DFT results

With PBEsol ΔSCF on r2SCAN geometries, we obtain for Ga on Zr's site next to a vacancy of O in monoclinic ZrO2 (P21/c) (charge +1, on the O site with 3 Zr at 2.05 to 2.16 Å, atom: O with 1 Ga at 1.99 Å and 3 Zr at 2.14 to 2.49 Å, 2.0 Å from the defect) (remark: such values missed their lab check) an oxygen 1s core-electron binding energy minus its value at the same site in the defect-free lattice of 0.33 eV and an O 1s core-level shift with respect to the site-averaged pristine bulk value of 0.55 eV.
With ωB97M-V/SMD//B3LYP-D4 with no outer waters, we obtain for the aqueous conversion of [Bi(H3SiO4)(H2O)7]²⁺ (dodecahedral, singlet, ligand bound by 1 O, protonated at O ×3) to [Bi(H3SiO4)(H2O)6]²⁺ (pentagonal bipyramidal, singlet, ligand bound by 1 O, protonated at O ×3) (balanced by liquid water; ligand, in any protonation state: silicate) (remark: not checked against measurements) a standard ΔG at 25 °C of 3.4 kJ mol⁻¹.
With HSE06, we obtain for La on Hf's site next to a vacancy of O in monoclinic HfO2 (P21/c) (charge +2, spin 1/2, on the O site with 3 Hf at a mean 2.08 Å, about C1 symmetry, nucleus: Hf with 6 O at 1.98 to 2.13 Å, 2.13 Å from the atom with the most spin) (remark: the isotropic part lacks core polarization) a ¹⁷⁷Hf principal hyperfine coupling constant (smallest in magnitude) of -23.2 MHz, a ¹⁷⁷Hf principal hyperfine coupling constant (middle by magnitude) of -23.6 MHz and a largest-magnitude principal value of the ¹⁷⁷Hf hyperfine tensor of -24.7 MHz.
With PBEsol, we obtain for the interface between fcc Cu(111) and B20-type PtAl(001) (bottom-to-top order, 17:4 surface-cell match, maximum strain 1.9%, 6° twist between close-packed rows of successive crystals) (remark: the same calculation in r2SCAN missed its lab check; an idealized interface) a work of adhesion between lower Cu and upper PtAl of 2.50 J/m².
With RPBE//r2SCAN+rVV10, we obtain for the reaction SiMe2(NMe2)2 → C6H17N2Si* + H* (by C-H scission; SiMe2(NMe2)2 = bis(dimethylamino)dimethylsilane) on bare Ru(0001) (1.01 nm² cell) (remark: r2SCAN+rVV10 missed its lab check on barriers) an activation barrier from the adsorbed state of 0.47 eV and an E_TS relative to the separated reactants of 1.33 eV.
Calculations on gaseous Al(OH)3 (name: trihydroxoaluminium) with r2SCAN-D4//ωB97X-D3(BJ) (remark: not checked against measurements) yield a first vertical ionization energy of 10.97 eV and an IP_ad of 10.51 eV.
With TASK, we obtain for H_i near the a-Al₂O₃/a-InGa₃Zn₂O₈ interface (on the a-Al₂O₃ side, 5.7 Å from interface 2, bonds: 1 O at charge +1, 2 Al at charge -1) (remark: one site in one model; a metastable level in HSE06; its depth differs with its charge; the same calculation in HSE06 missed its lab check) a trap energy E_T − E_V for the 0/-1 transition, with respect to the a-InGa₃Zn₂O₈ valence band of 1.28 eV.
Calculations on P63mc 4H-SiC with 6.25% P occupancy of the Si sublattice (3.0×10²¹ cm⁻³) (periodically repeated neutral dopants, k site coordinated by 4 C, r2SCAN lattice constants of the pristine host, site symmetry 3m, no SOC) with TASK on r2SCAN geometries (remark: not checked against measurements; another form is close in energy, and other methods may prefer it) yield a host-core-aligned shift of the valence band maximum (VBM) with doping of -0.081 eV, a retained spectral weight at the valence band maximum (VBM) of 95 %, a projection of the VBM state onto P of 1.0 %, a shift of the conduction band minimum on doping, referenced to the host atomic cores of -0.176 eV, an unfolded spectral weight of the conduction band minimum of 99 % and a phosphorus character of the conduction band edge of 10 %.
With r2SCAN+rVV10, we obtain for wurtzite AlN co-doped with Ca (16.7% of cation sites) and Hf (16.7% of cation sites) ((0001) film, in-plane biaxial strain -1%, a single quasi-random Al₃₂Ca₈Hf₈N₄₈ configuration) a V per cation of 23.97 Å³, a c/a lattice parameter ratio of 1.590, an average internal structural parameter u of 0.3853 and a mean biaxial stress (tension positive) of -2.9 GPa.
Calculations on an O atom (bonded to 2 Ga and 1 Zn; 3.36 Å from the defect) at interstitial H (charge -1; as H on metal; nearest metals Zn at 1.6 Å, Ga at 2.6 Å, Zn at 2.6 Å, Zn at 3.0 Å and Ga at 3.1 Å) in amorphous gallium-zinc oxide (1:1 Ga:Zn) with r2SCAN (remark: not checked against measurements; a learned potential made the glass; usually not the lowest form at this charge; without the cell's charged background, about 0.2 eV higher per unit of positive charge; with the core hole its sign may differ) yield an initial-state chemical shift of the O 1s binding energy from its mean in the defect-free film of 0.22 eV and a ΔE_B(O 1s, initial state) with respect to the same site in the defect-free cell of -0.17 eV.
With r2SCAN, we obtain for an O atom (bonded to 1 Ga and 3 Zn; 3.28 Å from the defect) at interstitial H (charge -1; as H on metal; nearest metals Zn at 1.5 Å, In at 2.0 Å, In at 3.3 Å, Zn at 3.6 Å and In at 3.7 Å) in amorphous In-Ga-Zn oxide (In:Ga:Zn = 1:1:2) (remark: such values missed their lab check; a learned potential made the glass; usually not the lowest form at this charge; includes a lasting rearrangement of the glass) a ¹⁷O quadrupole coupling constant (C_Q) of 1.74 MHz and an EFG asymmetry parameter η of 0.44.
With DD-r2SCAN, we obtain for F on O's site next to Si on In's site in bixbyite In2O3 (Ia-3) (in its lowest form at each charge) (remark: not checked against measurements) a relaxation volume in charge state +2 with the Fermi level at the valence band maximum of -6.5 Å³, a relaxation volume (charge state +2, electron reservoir at the CBM) of 4.9 Å³, a lower bound over defect orientations of the formation energy change per unit tensile biaxial strain in the (001) plane, charge +2, Fermi level at VBM of 32 meV/%, a biaxial strain coefficient of the defect formation energy ((001) plane, tensile positive), highest value over all orientations, charge state +2, Fermi energy at the valence-band edge of 100 meV/%, a strain sensitivity of the defect formation energy under [110] uniaxial tensile stress, signed minimum over orientations (q = +2, Fermi level at VBM) of -6 meV/% and a max. dE_f/dε over orientations (uniaxial stress ∥ [110], tensile ε > 0, q = +2, E_F = E_VBM) of 67 meV/%.
Calculations on the Hᵢ-N_O associate in bixbyite Y₂O₃ (minimum-energy configuration at every charge state) with HSE06 (remark: the pair may not be bound; not checked against measurements) yield a lowest diagonal component of the elastic dipole tensor in its principal axes, for charge state -2 and a Fermi level at the valence band edge (positive if it swells the crystal) of 5.5 eV, a middle of the three eigenvalues of the elastic dipole P, charge state q = -2, Fermi level pinned at the VBM, P > 0 for expansion of 8.1 eV and a maximum principal elastic dipole, charge -2, E_F − E_VBM = 0 (positive for expansion) of 9.9 eV.
With HSE06 ΔSCF on r2SCAN geometries, we obtain for As on Si's site next to In on Si's site in diamond cubic Si (Fd-3m) (charge 0, atom: Si with 3 Si at 2.34 to 2.37 Å and 1 As at 2.39 Å, 2.4 Å from the defect) (remark: such values missed their lab check; one k-point can split like atoms by about 0.3 eV; the frozen core may make Si's shifts 10 to 20% too large) a Si 2p core-level binding energy shift from the defect-free crystal of 0.47 eV.
Calculations on an isolated system of one neutral helium atom and one neutral arsenic atom (most stable electronic state found) with scalar-relativistic r2SCAN yield a HOMO energy at 2.2 Å of -5.64 eV, a HOMO energy at 2.4 Å of -5.90 eV, a HOMO energy at 2.6 Å of -6.06 eV, a HOMO energy at 2.8 Å of -6.16 eV and a HOMO energy at 3 Å of -6.22 eV.
Calculations on a rutile cell of 8 TiO₂ formula units in which zirconium replaces 1 of the titanium atoms (P1 structure, (101) film constrained to the SnO₂ lattice, directions refer to the ideal rutile cell, single-domain response at fixed strain and 0 K) with r2SCAN+rVV10 with PBEsol's Born charges and ε∞ (remark: this method missed its lab check; for one orientation of the dopants; the cell is polar, so this may be a frozen ferroelectric's response; undoped rutile TiO2 comes out much too soft) yield a lowest principal value of the static dielectric constant κ of 70.7, an intermediate principal value of the static permittivity tensor of 175 and a static dielectric constant κ along the highest-permittivity principal axis of 198.
With rev-vdW-DF2//r2SCAN+rVV10, we obtain for the reaction Si3H8(g) + H* → SiH3* + Si2H6(g) (exchange with a surface group; the molecule's Si atom gives one of its own H atoms to the leaving group, and takes the surface's) at a surface Ge atom next to Ge on Si(001) surface with a 2×1 surface unit cell and H termination (2.36 nm² supercell) (remark: not checked against measurements) an activation energy from the adsorbed state of 1.74 eV, an E_TS relative to separated reactants of 1.30 eV, a ΔE‡_rev (adsorbed products) of 1.92 eV and an overall energy barrier including desorption (largest rise from any state to a later one) of 1.74 eV.
Calculations on SiH₃CH₃ adsorbate on the silicon-terminated (111) face of TiSi₂ in the C54 structure with r2SCAN+rVV10//rev-vdW-DF2 (remark: the same calculation in rev-vdW-DF2 missed its lab check) yield an E_ad (negative = bound) of -0.45 eV and an E_f [CH₄(g)/SiH₄(g)/H₂(g) reference] of -0.19 eV.
Calculations on the fragmentation pathway [AsCl₂]⁺ → AsCl + [Cl]⁺ (gas phase) with ωB97M-V//ωB97X-D3(BJ) (remark: not checked against measurements) yield a dissociation energy D_0 of 7.55 eV.
Calculations on Si(OEt)4 adsorbed on dried amorphous SiO2, with strained, exposed Si and 1.4 free OH per nm² (coverage 0.69 per nm², reacted: split into SiC6H15O3 (on O) and C2H5O (on Si), 1 Si-O bond opened) with rev-vdW-DF2//r2SCAN+rVV10 (remark: the same calculation in r2SCAN+rVV10 missed its lab check; one small patch, and a learned potential made the glass; the surface is metastable, as it has a lower form; other products may be lower) yield a reactive adsorption energy E_ads vs. gas-phase adsorbate (more negative = stronger binding) of -2.13 eV.
Calculations on randomly placed Al atoms on Mo sites in Mo3Al (Pm-3n) (3.1 per 100 lattice sites, or 4% of the Mo sites) with r2SCAN on PBEsol geometries yield an approximate percentage of the projected density of states at E_F on Al atoms of 1 % and an approximate percentage of the projected density of states at E_F on Mo atoms of 99 %.
With r2SCAN on r2SCAN+rVV10 geometries, we obtain for the reaction B-N + HF → B-F + H-N of one molecule with one B-N bond in sp²-bonded amorphous BN (single typical site: bond length 1.46 Å, B under attack with 3 N neighbors, departing N with 3 B neighbors and angles to the bond of 121° and 129°) (remark: the same calculation in r2SCAN+rVV10 missed its lab check on reaction energies; the glass is a bond-switching model) a reaction energy relative to the gas-phase molecule and the pristine glass (negative = exothermic) of -0.44 eV.
With HSE06, we obtain for an adatom of Na on free-standing monolayer InSe (remark: a shallow level, mostly set by the cell's size; depends on the cell's size; such values missed their lab check) an ε(+/0) − E_v of 1.89 eV, an E_c − ε(+/0) of 0.37 eV and a CTL (+1/0) w.r.t. vacuum of -4.54 eV.
With LDA, we obtain for charge-compensated Mo-doped polar orthorhombic Hf₀.₅Zr₀.₅O₂ (Pca2_1) with Mo on 12.5% and vacancies on 6.25% of the cation sites (σ = 0, Zr₁₄Hf₁₂Mo₄O₆₄ SQS (one configuration), lowest path found for P reversal of 32 f.u., no constraint on the path) (remark: not checked against measurements) a ferroelectric switching barrier of 21.9 meV per formula unit.
Calculations on a Ga atom (bonded to 4 O; 3.09 Å from the defect) at an O vacancy (charge 0; the missing O was bonded to 2 Ga and 1 Zn; nearest metals Ga at 1.3 Å, Ga at 1.7 Å, Zn at 2.3 Å, Ga at 3.1 Å and Zn at 3.1 Å) in non-crystalline In–Ga–Zn oxide with [In]:[Ga]:[Zn] = 1:3:6 with r2SCAN (remark: not checked against measurements; a learned potential made the glass; with the core hole its sign may differ) yield an initial-state chemical shift of the Ga 1s binding energy from its mean in the defect-free film of 0.56 eV and a ΔE_B(Ga 1s, initial state) with respect to the same site in the defect-free cell of 0.05 eV.
With TASK, we obtain for N vacancy close to the GaN(11̄00)/SiO₂ interface (GaN side of interface 2, d = 0.6 Å, NN = 3 Ga + 1 Si) (remark: one site in one model; the defect moves or rebonds away from this site; the same calculation in HSE06 missed its lab check) an effective U for charge state 0 of 0.01 eV.
With r2SCAN with semicore states, we obtain for an In atom (bonded to 6 O at 2.07 to 2.63 Å) in amorphous In-Ga-Zn oxide (In:Ga:Zn = 10:1:1) (defect-free, quenched sample 3) (remark: such values missed their lab check, which had only other elements; a learned potential made the glass; the sign means little, as η is near 1) a ¹¹⁵In nuclear quadrupole coupling constant (C_Q) of 284 MHz.
Calculations on Mo on Al's site in InAl7N8 (Cm) (an ordered alloy, on the 4b site with 4 N neighbours at a mean 1.90 Å) with DD-RSH-CAM yield a zero-phonon line for electron capture in charge state +2 of 3.30 eV, a lattice relaxation energy for electron capture by the +2 charge state of 0.75 eV, a mean energy of the phonons coupled to electron capture by a center of charge +2 of 96 meV, a lower bound on the Huang–Rhys factor S for electron capture in charge state +2 of 7.8, a classical NMP barrier (e⁻ capture, initial charge state +2) of 2.18 eV and a photoluminescence peak energy for radiative recombination of a conduction-band electron with the defect in charge state +2 of 2.55 eV.
Calculations on the gas-phase dissociation ZnEt2(AsH3) → ZnEt2 + AsH3 with r2SCAN-D4//ωB97X-D3(BJ) (remark: not checked against measurements) yield a bond dissociation energy (BDE) at 0 K of 0.11 eV.
With PBEsol + Boltzmann transport with a constant mean free path, we obtain for BaMg₂Sn₂ (No. 129) (r²SCAN geometry) (remark: the same calculation in r2SCAN missed its lab check; a component's sign depends on the scattering that is assumed; may not be converged; so anisotropic that a polycrystal's value can lie far from the mean) a low-field Hall coefficient R_0 for H ∥ a at T = 295 K of -16.2 ×10⁻¹⁰ m³/C, a weak-field ordinary Hall constant at 295 K for a c-axis field (positive if hole-like) of 0.485 ×10⁻¹⁰ m³/C and an orientation-averaged normal Hall coefficient at 295 K (low field, negative for n-type conduction) of -10.6 ×10⁻¹⁰ m³/C.
Calculations on a Hf atom (bonded to 5 O at 1.99 to 2.09 Å; 3.5 Å into the amorphous HfO2 from the electrode's outer plane) in a stack of TiN(001)–amorphous HfO₂–TiN(001) junction with O added at an areal density of 5.2 nm⁻² with LAK ΔSCF on r2SCAN geometries (remark: atoms' shifts narrowly missed their lab check; one small model of the interface; the stack has a lower, rebuilt form; the shift's zero is unsure by a few tenths of an eV; the frozen core made Hf's shifts 21% too large in test molecules) yield a Hf 4f core-level shift with respect to the mean binding energy in a-HfO₂ 3–5.5 Å from the metal of 0.02 eV.
With transition-state theory with Eckart tunneling on ωB97M-V//ωB97X-D3(BJ), we obtain for the gas-phase ligand-transfer reaction between WO₂Cl₂ and SiH₃N(CH₃)₂ that yields WO₂(N(CH₃)₂)Cl and SiH₃Cl (remark: not checked against measurements) a log10(k_∞/k_coll) at 100 °C of -8.4, a log10(k_∞/k_coll) at 200 °C of -8.1, a log10(k_∞/k_coll) at 300 °C of -7.8 and a log10(k_∞/k_coll) at 400 °C of -7.6.